First-principles data

With BEEF-vdW, we obtain for a scandium-on-tungsten substitution (Sc_W) in hexagonal WC (1 in 18) a DOS within ~0.4 eV of E_F of 0.317 states/eV per atom.
Calculations on a neutral magnesium antisite on the zinc site (Mg_Zn) in ZnPd₂Mg (No. 139) (32-atom cell) with HSE06 yield a DOS within ~0.4 eV of E_F of 0.215 states/eV per atom.